Computed values

formula; symmetry; functional; remark; volume [Å³ per atom]
CaMnSb₂; P4/nmm, no. 129; PBEsol; not the ground state; 23.5